Task: estimate the r2SCAN meta-GGA result for a free-standing 0.73 nm thick (111) film of Mo (Im-3m) (8 atomic layers, with 5.8 Cl atoms/nm² adsorbed in an ordered layer on the top face, 300 K, current along [1-21]) (remark: not checked against measurements).
Answer: ballistic Landauer conductance per unit width at μ − E$_{F}$ = -0.2 eV 5.69 G₀/nm, ballistic Landauer conductance per unit width at μ − E$_{F}$ = -0.1 eV 5.87 G₀/nm, ballistic Landauer conductance per unit width at μ − E$_{F}$ = +0.1 eV 5.00 G₀/nm and ballistic Landauer conductance per unit width at μ − E$_{F}$ = +0.2 eV 3.28 G₀/nm

Q: What does r2SCAN meta-GGA give for an unsupported 1.47-nm-thick nanosheet with (110) faces, made of RhAl (Pm-3m, No. 221) (thickness 7 ML, temperature 300 K, current direction [001]) (remark: not checked against measurements)?
A: The ballistic Landauer conductance per unit width at μ − E$_{F}$ = -0.2 eV is 10.4 G₀/nm, the ballistic Landauer conductance per unit width at μ − E$_{F}$ = -0.1 eV is 10.8 G₀/nm, the ballistic Landauer conductance per unit width at μ − E$_{F}$ = +0.1 eV is 11.0 G₀/nm and the ballistic Landauer conductance per unit width at μ − E$_{F}$ = +0.2 eV is 10.9 G₀/nm.

Q: What does PBEsol on rescaled r2SCAN geometries give for an unsupported 1.27-nm-thick nanosheet with (10-10) faces, made of TaN (P-6m2, No. 187) (10-atomic-layer slab, asymmetrically terminated, topmost layer Ta, 300 K, J ∥ [0001]) (remark: not checked against measurements; a slightly lower magnetic state may exist)?
A: The ballistic Landauer conductance per unit width at μ − E$_{F}$ = -0.2 eV is 8.85 G₀/nm, the ballistic Landauer conductance per unit width at μ − E$_{F}$ = -0.1 eV is 7.98 G₀/nm, the ballistic Landauer conductance per unit width at μ − E$_{F}$ = +0.1 eV is 4.98 G₀/nm and the ballistic Landauer conductance per unit width at μ − E$_{F}$ = +0.2 eV is 4.40 G₀/nm.

Task: estimate the RPBE on rescaled r2SCAN geometries result for an unsupported 0.84-nm-thick nanosheet with (10-10) faces, made of MoP (P-6m2, No. 187) (6-atomic-layer slab, asymmetrically terminated, topmost layer P, 300 K, J ∥ [0001]) (remark: not checked against measurements).
Answer: ballistic Landauer conductance per unit width at μ − E$_{F}$ = -0.2 eV 8.24 G₀/nm, ballistic Landauer conductance per unit width at μ − E$_{F}$ = -0.1 eV 9.50 G₀/nm, ballistic Landauer conductance per unit width at μ − E$_{F}$ = +0.1 eV 6.90 G₀/nm and ballistic Landauer conductance per unit width at μ − E$_{F}$ = +0.2 eV 5.55 G₀/nm

Q: What does PBEsol on rescaled r2SCAN geometries give for a free-standing 0.69 nm thick (100) film of ZrN (Fm-3m) (3 atomic layers, 300 K, current along [001]) (remark: not checked against measurements)?
A: The ballistic Landauer conductance per unit width at μ − E$_{F}$ = -0.2 eV is 7.40 G₀/nm, the ballistic Landauer conductance per unit width at μ − E$_{F}$ = -0.1 eV is 7.91 G₀/nm, the ballistic Landauer conductance per unit width at μ − E$_{F}$ = +0.1 eV is 8.19 G₀/nm and the ballistic Landauer conductance per unit width at μ − E$_{F}$ = +0.2 eV is 8.10 G₀/nm.

Task: estimate the r2SCAN meta-GGA result for an unsupported 1.31-nm-thick nanosheet with (100) faces, made of CoSi (P2$_{1}$3, No. 198) (slab of 24 atomic layers ending in Co/Si on each side, both truncated 0.87 Å above the next Co/Si plane, 300 K, current flow along the in-plane <100> axis of higher conductance) (remark: not checked against measurements; magnetic here, unlike the bulk, perhaps spuriously; functionals differ widely on its moments).
Answer: ballistic Landauer conductance per unit width at μ − E$_{F}$ = -0.2 eV 4.12 G₀/nm, ballistic Landauer conductance per unit width at μ − E$_{F}$ = -0.1 eV 3.42 G₀/nm, ballistic Landauer conductance per unit width at μ − E$_{F}$ = +0.1 eV 4.11 G₀/nm and ballistic Landauer conductance per unit width at μ − E$_{F}$ = +0.2 eV 3.62 G₀/nm

Q: What does r2SCAN meta-GGA give for a free-standing 3.11 nm thick (111) film of Ir (Fm-3m) (14 atomic layers, with 7.8 H atoms/nm² adsorbed in an ordered layer on the top face, 300 K, current along [1-21]) (remark: not checked against measurements)?
A: The G$_{ball}$/W is 61.1 G₀/nm, the Sharvin conductance per unit cross section G$_{Sh}$/A is 1.52 ×10¹⁵ S/m², the conductance per unit cross section relative to bulk in the ballistic limit is 0.765, the conductivity relative to bulk at the same constant relaxation time is 0.606 and the ballistic conductance normalized to the clean-film value in the same crystallographic direction is 0.898.

Q: What does PBEsol on rescaled r2SCAN geometries give for an unsupported 2.95-nm-thick nanosheet with (110) faces, made of RuAl (Pm-3m, No. 221) (14 atomic planes, ordered array of 7.9 F adatoms per nm² on the upper surface, at 300 K, current flow in the [1-10] direction) (remark: not checked against measurements; functionals differ widely on its moments)?
A: The G$_{ball}$/W is 31.8 G₀/nm, the Sharvin conductance per unit cross section G$_{Sh}$/A is 0.836 ×10¹⁵ S/m², the conductance per unit cross section relative to bulk in the ballistic limit is 0.610, the conductivity relative to bulk at the same constant relaxation time is 0.473 and the ballistic conductance normalized to the clean-film value in the same crystallographic direction is 0.899.

Task: estimate the PBEsol on rescaled r2SCAN geometries result for a free-standing 0.19 nm thick (100) film of Mo3Al (Pm-3n) (1 atomic layer, both faces Al/Mo-terminated, 300 K, current along the less conductive in-plane <100> axis) (remark: not checked against measurements; functionals differ widely on its moments; very sensitive to the Fermi level).
Answer: G$_{ball}$/W 3.22 G₀/nm, Sharvin conductance per unit cross section G$_{Sh}$/A 1.35 ×10¹⁵ S/m², conductance per unit cross section relative to bulk in the ballistic limit 2.43, conductivity relative to bulk at the same constant relaxation time 2.40 and relative contribution of the higher-conductance spin channel to the ballistic conductance 50 %

Task: estimate the r2SCAN meta-GGA result for a free-standing 2.28 nm thick (001) film of TaP (I41md) (16 atomic layers, unlike faces with the top one Ta-terminated, 300 K, current along the less conductive in-plane <100> axis) (remark: not checked against measurements; magnetic here, unlike the bulk, perhaps spuriously; functionals differ widely on its moments).
Answer: ballistic Landauer conductance per unit width at μ − E$_{F}$ = -0.2 eV 10.0 G₀/nm, ballistic Landauer conductance per unit width at μ − E$_{F}$ = -0.1 eV 8.64 G₀/nm, ballistic Landauer conductance per unit width at μ − E$_{F}$ = +0.1 eV 5.43 G₀/nm and ballistic Landauer conductance per unit width at μ − E$_{F}$ = +0.2 eV 4.60 G₀/nm

Task: estimate the PBEsol + non-self-consistent spin-orbit coupling on rescaled r2SCAN geometries result for an unsupported 1.06-nm-thick nanosheet with (110) faces, made of IrAl (Pm-3m, No. 221) (thickness 5 ML, temperature 300 K, current direction [1-10]) (remark: not checked against measurements).
Answer: G$_{ball}$/W 5.20 G₀/nm, Sharvin conductance per unit cross section G$_{Sh}$/A 0.381 ×10¹⁵ S/m², conductance per unit cross section relative to bulk in the ballistic limit 1.24 and conductivity relative to bulk at the same constant relaxation time 1.00

Task: estimate the PBEsol on rescaled r2SCAN geometries result for an unsupported 0.76-nm-thick nanosheet with (110) faces, made of Cu (Fm-3m, No. 225) (6 atomic planes, ordered array of 5.5 F adatoms per nm² on the upper surface, at 300 K, current flow in the [1-10] direction) (remark: not checked against measurements).
Answer: G$_{ball}$/W 7.99 G₀/nm, Sharvin conductance per unit cross section G$_{Sh}$/A 0.819 ×10¹⁵ S/m², conductance per unit cross section relative to bulk in the ballistic limit 0.692, conductivity relative to bulk at the same constant relaxation time 0.487 and ballistic conductance normalized to the clean-film value in the same crystallographic direction 0.609